DFT results

At the PBEsol level, a slab cut parallel to the (11-20) plane of AlBN2 (~8 Å thick ({110} of the parent cubic lattice), outermost Al replaced by Sb) shows a mean distance to the nearest neighbour of 1.615 Å, a height between the outermost atoms of 8.161 Å and a distance from a replaced site to the nearest atom of the rest of the film of 2.043 Å. At the PBE level, the (110) surface plane of calcium selenite (CaSeO3) in Pnma (10.3 Å slab) shows a mean distance to the nearest neighbour of 1.840 Å, a distance between the film's outermost nuclei of 10.00 Å and a shortest distance between two atoms of 1.691 Å. According to PBE, the (11-20) surface plane of ordered Ta0.5Nb0.5Fe2Al in R-3m (8.4 Å slab) (remark: doubtful) has a mean distance to the nearest neighbour of 2.489 Å, a distance between the film's outermost nuclei of 6.507 Å and a shortest distance between two atoms of 2.426 Å. At the LDA level, the (100) surface plane of CaFe2PAs in I4mm (5.7 Å slab) (remark: doubtful) shows a mean distance to the nearest neighbour of 2.319 Å, a distance between the film's outermost nuclei of 4.063 Å and a shortest distance between two atoms of 2.080 Å. According to r2SCAN, the (010) surface plane of calcium carbide-II (8.2 Å slab) has a mean distance to the nearest neighbour of 1.671 Å, a distance between the film's outermost nuclei of 6.996 Å and a shortest distance between two atoms of 1.252 Å. According to PBE, the (010) surface plane of RhCo2 in Immm (5.4 Å slab) has a mean distance to the nearest neighbour of 2.515 Å, a distance between the film's outermost nuclei of 3.624 Å and a shortest distance between two atoms of 2.500 Å. At the PBE level, the (110) surface of MgCdO2 in P4/mmm (6.9 Å film) shows a mean distance to the nearest neighbour of 2.187 Å, a distance between the film's outermost nuclei of 4.784 Å and a shortest distance between two atoms of 2.083 Å. According to LDA, the (110) surface plane of cubic strontium fluoride (6.0 Å slab) has a mean distance to the nearest neighbour of 2.398 Å, a distance between the film's outermost nuclei of 3.944 Å and a shortest distance between two atoms of 2.367 Å. According to PBEsol, the (11-20) surface plane of Hf4Al2CN in P-3m1 (8.0 Å slab) has a mean distance to the nearest neighbour of 2.307 Å, a distance between the film's outermost nuclei of 6.395 Å and a shortest distance between two atoms of 2.077 Å. According to PBE+D3(BJ), an isolated sheet of AsSbSTe2 in R3m (1-layer) has a mean distance to the nearest neighbour of 2.827 Å, a height between the outermost atoms of 6.622 Å and a lattice constant a of 3.998 Å. According to PBEsol, the (100) surface plane of VSnO4 in Cmmm (9.7 Å slab) has a mean distance to the nearest neighbour of 1.907 Å, a distance between the film's outermost nuclei of 9.257 Å and a shortest distance between two atoms of 1.781 Å. According to PBEsol, the (100) surface plane of lithium tetrabromoaluminate (LiAlBr4) in Cmmm (8.4 Å slab) has a mean distance to the nearest neighbour of 2.416 Å, a distance between the film's outermost nuclei of 6.623 Å and a shortest distance between two atoms of 2.322 Å.